1. cubic AlRu [Pm-3m, No. 221], substrate-free layer, 0.63 nm thick, parallel to the (110) plane, 3 atomic layers, with 7.9 Cl atoms/nm² adsorbed in an ordered layer on the top face: RPBE on rescaled r2SCAN geometries (remark: functionals differ widely on its moments) electronic density of states D(E_F) per atom of the conducting material 0.800 states/(eV atom)
2. NbAs [I41md], free-standing 1.77 nm thick (001) film, 12 atomic layers, unlike faces with the top one Nb-terminated, with 8.3 H atoms/nm² adsorbed in an ordered layer on the top face: RPBE on rescaled r2SCAN geometries (remark: functionals differ widely on its moments) electronic density of states D(E_F) per atom of the conducting material 0.443 states/(eV atom)
3. Mo [Im-3m], randomly placed Al atoms on Mo sites, 12.0 per 100 lattice sites: LDA on PBEsol geometries N(E_F) 0.59 states/(eV atom)
4. RhSi [Pnma], randomly placed Rh vacancies, 6.0 per 100 lattice sites, or 12% of the Rh sites: PBEsol N(E_F) 0.32 states/(eV atom)
5. cubic AlIr [Pm-3m, No. 221], freestanding 0.57-nm-diameter nanowire oriented along the [110] direction, 8 atoms per repeat, as Al4Ir4: PBEsol on rescaled r2SCAN geometries smearing-broadened DOS(E_F) for an in-gap Fermi level 0.0755 states/(eV atom)
6. orthorhombic NiSi [Pnma, No. 62], randomly located hydrogen interstitial defects (H_i), 12.0 per 100 lattice sites: PBEsol N(E_F) 0.31 states/(eV atom)
7. orthorhombic PtSi [Pnma, No. 62], freestanding 1.03-nm-diameter nanowire oriented along the [010] direction, 20 atoms per repeat, as Pt10Si10: PBEsol on rescaled r2SCAN geometries N(E_F) 0.426 states/(eV atom)
8. monoclinic AlCu [C2/m, No. 12], randomly distributed Cu vacancies, 12.0 per 100 lattice sites, or 24% of the Cu sites: LDA on PBEsol geometries N(E_F) 0.27 states/(eV atom)